Calculated properties

According to scalar-relativistic r2SCAN, a single gas-phase pair of neutral Na and Hg atoms (spin treatment: unrestricted, state: lowest found) has an expectation value of S² (2 Å apart) of 0.75, an expectation value of S² (2.2 Å apart) of 0.75, an expectation value of S² (2.4 Å apart) of 0.75, an expectation value of S² (2.6 Å apart) of 0.75, an expectation value of S² (2.8 Å apart) of 0.75 and an expectation value of S² (3 Å apart) of 0.75.
According to scalar-relativistic r2SCAN, an isolated pair of neutral H and Fe atoms (lowest electronic state found, spin-unrestricted) has an expectation value of S² (1.2 Å apart) of 3.78 and an expectation value of S² (1.3 Å apart) of 3.82.
According to scalar-relativistic r2SCAN, a single gas-phase pair of neutral Be and Ne atoms (spin treatment: unrestricted, state: lowest found) has an expectation value of S² (0.25 Å apart) of 2.00, an expectation value of S² (0.3 Å apart) of 2.00, an expectation value of S² (0.35 Å apart) of 2.00, an expectation value of S² (0.4 Å apart) of 2.00, an expectation value of S² (0.45 Å apart) of 0.00 and an expectation value of S² (0.5 Å apart) of 0.00.
According to scalar-relativistic r2SCAN, a single gas-phase pair of neutral Te and Xe atoms (spin treatment: unrestricted, state: lowest found) has an expectation value of S² (0.35 Å apart) of 0.00, an expectation value of S² (0.4 Å apart) of 1.42, an expectation value of S² (0.45 Å apart) of 0.00, an expectation value of S² (0.5 Å apart) of 0.00, an expectation value of S² (0.6 Å apart) of 1.00 and an expectation value of S² (0.7 Å apart) of 2.01.